Calculated properties

With PBEsol ΔSCF on r2SCAN+rVV10 geometries, we obtain for an F atom (bonded to C; F-C 1.31 Å; one of 4 alike) of intact adsorbed hexafluorobutadiene on fluorinated monoclinic HfO2(-111) surface (18.3 F/nm²) (coverage 0.76 per nm²) (remark: its lab check passed, but had no case like this; the surface is metastable, as it has a lower form) a F 1s core ionization energy (relative to the vacuum level of the surface with no adsorbate, calibrated using one experimental peak) of 694.14 eV.
With r2SCAN, we obtain for an O atom (bonded to 3 In; to 3 In and 1 Ga without the defect; 2.26 Å from the defect) at an O vacancy with one H 3.2 Å away (charge -1; as H on metal; the missing O was bonded to 3 In and 1 Ga; the metals nearest to the vacant site are Ga at 1.7 Å, In at 1.8 Å, In at 2.5 Å, Ga at 3.6 Å and Ga at 3.7 Å) in amorphous In-Ga oxide (In:Ga = 1:1) (remark: not checked against measurements; a learned potential made the glass; metals trap two of the electrons, and in HSE06 such forms are almost never as stable as charge +1; without the cell's charged background, about 0.2 eV higher per unit of positive charge; with the core hole its sign may differ) a ΔE_B(O 1s, initial state) with respect to the pristine-film O average of -0.58 eV and an O 1s binding energy shift in the initial-state approximation, relative to the same atom without the defect of -0.15 eV.
With PBEsol ΔSCF on HSE06 geometries, we obtain for a C atom (bonded to 2 H at 1.09 to 1.10 Å and 2 C at 1.61 Å; bonded to the added H; 0.5 Å into the 4H-SiC from the interface at the Si face (0001) of 4H-SiC) at a regular C-C bond with added 2 H (charge 0; 0.6 Å into the 4H-SiC from the interface at the Si face (0001) of 4H-SiC) in a stack of SiO2 on the polar faces of 4H-SiC (model 4) (remark: atoms' shifts narrowly missed their lab check; one small model of the interface; the named bond stays whole, and another breaks) a C 1s binding energy shift with respect to the average in the interior of defect-free 4H-SiC of 2.11 eV, an initial-state component of the C 1s binding-energy shift, referenced to the average peak position inside pristine 4H-SiC of 1.43 eV and a C 1s binding energy shift due to final-state effects, relative to the average inside the 4H-SiC with the defect absent of 0.68 eV.
With PBEsol on HSE06 geometries, we obtain for the Ti_Al-Ge_Al complex in w-AlN (charge -1, spin 1/2, about Cs symmetry, nucleus: Ti with 4 N at 1.88 to 2.20 Å and 1 Ge at 2.62 Å, part of the defect and with the most spin) (remark: transition-metal guests' couplings missed their lab check; the orbital term is left out, and may be large) a dipolar hyperfine constant T for ⁴⁷Ti (A∥ = a_iso + 2T) of 11.5 MHz.
Calculations on Mo(CO)6/SiH2I2 thermal ALD of MoSi2 on Mo/Si-terminated tetragonal MoSi2(110) (doses: 10 Pa for 2 s then 100 Pa for 10 s, with 5 s purges) with a mean-field microkinetic model on optB88-vdW//rev-vdW-DF2 (worse than guessing on published processes) (remark: this model missed its lab check; growth from the precursor alone may be false; the model has no sink for the precursor's carbon, so any that stays limits growth; some by-products' volatility is assumed; unlimited, CVD-like growth from an endless supply of gas, with solid C favoured; the precursor alone deposits more if its residues can form a compound; not yet steady) yield a net Mo deposition per ALD cycle at 300 °C of 5.6 atoms/nm² and a net Si deposition per ALD cycle at 300 °C of 11 atoms/nm².
With rev-vdW-DF2, we obtain for the reaction CF* → C* + F* on Ru(0001) precovered with 3.9 C per nm² (1.02 nm² cell) (remark: this method missed its lab check on clean surfaces' barriers; the layer rearranges into a higher form than its reference, and a lower one may exist; the search may have missed a lower arrangement of the layer) an E_TS − E_IS, with the adsorbed reactant as initial state of 1.34 eV, an E_a of the reverse step, with the products adsorbed apart as the reference of 1.02 eV and a change in transition-state energy from the clean surface, with both energies relative to the gas of 0.85 eV.
Calculations on an O atom (of a hydroxyl; neighbours Zn at 2.01 Å (which has 4 O), Zn at 2.08 Å (5 O), In at 2.25 Å (5 O); H at 0.991 Å; 0.99 Å from the defect) at interstitial H (charge +1; as a hydroxyl; nearest metals Zn at 2.4 Å, In at 2.8 Å, Zn at 2.8 Å, Zn at 2.8 Å and In at 2.9 Å) in indium zinc oxide (amorphous, 1 In per 5 Zn) (1 eV broadening, energy scale calibrated to ZnO's measured peak) with r2SCAN with a full core hole (remark: such values missed their lab check; a learned potential made the glass; includes a lasting rearrangement of the glass) yield a photon energy at which the O K-edge absorption cross section first reaches 0.25 Mb of 533.45 eV, a normalized first moment of the O K-edge XAS spectrum over 528–548 eV of 539.60 eV, an O K-edge XAS peak position (1st of 3 peaks) of 536.0 eV, an O K-edge XAS peak position (peak 2 of 3) of 539.1 eV and an energy of the 3rd of 3 absorption maxima at the oxygen K edge of 547.1 eV.
With r2SCAN, we obtain for an In atom (bonded to 6 O; 3.49 Å from the defect) at interstitial H (charge -1; as a hydroxyl; nearest metals In at 2.6 Å, In at 2.6 Å, In at 2.9 Å, In at 3.2 Å and In at 3.5 Å) in indium gallium oxide (amorphous, 3 In per 1 Ga) (remark: such values missed their lab check, which had only other elements; a learned potential made the glass; metals trap two of the electrons, and in HSE06 such forms are almost never as stable as charge +1) a quadrupole coupling constant C_Q of ¹¹⁵In of 269 MHz and an asymmetry η_Q of the quadrupole coupling tensor of 0.42.
With ωB97M-V//r2SCAN+rVV10, we obtain for the etch step *OH + *OH → *O + H2O(g) (H2O forming from OH and a neighbouring OH; once the site has reacted with 2 HCl) on clean TiO2-terminated (001) surface of tetragonal SrTiO3 (1.21 nm² cell) (remark: not checked against measurements; the initial surface may have a lower form) a ΔE‡ of 1.00 eV and a barrier for the reverse step, starting from the adsorbed products of 0.22 eV.
With r2SCAN on r2SCAN+rVV10 geometries, we obtain for a Hf atom (in Cl3Hf; bonded to 3 Cl, and to C of the surface) of the adsorbed product of the step C-H* + HfCl4 → C-HfCl3* + HCl on diamond(111), with one H on each top C atom (coverage 1.14 per nm²) (remark: the product may have lower forms; less sure, as electrons probably drifted into a level that the hole pulls down) a q_Bader(Hf) with the core hole (hole charge included) of 2.14 e and an increase in the adsorbate's Bader electron population with the core hole (an overestimate of the charge transfer) of 0.54.
With ωB97X-D3(BJ), we obtain for the transition state of the gas-phase addition W((CH3)3CN)2(N(CH3)2)2 + SiH2Cl2 → W(SiH2ClNC(CH3)3)((CH3)3CN)(N(CH3)2)2Cl (singlet path) a Si···Cl separation in the bond undergoing cleavage of 2.43 angstrom, a bond order (Mayer) of the Si–Cl bond undergoing cleavage of 0.59, a bond-forming W···Cl distance of 3.19 angstrom, a BO_Mayer(W–Cl) of the forming bond of 0.28, a bond-forming Si···N distance of 1.79 angstrom and a BO_Mayer(Si–N) of the forming bond of 0.87.
Calculations on an O atom (neighbours Zn at 1.92 Å (which has 4 O), Zn at 1.95 Å (4 O), Zn at 1.96 Å (4 O), In at 2.13 Å (5 O)) in amorphous In-Ga-Zn oxide (In:Ga:Zn = 2:1:2) (defect-free, quenched sample 5) with HSE06 ΔSCF on r2SCAN geometries (remark: not checked against measurements; a learned potential made the glass) yield an O 1s core-level binding energy shift relative to the O average in the defect-free film of -0.35 eV.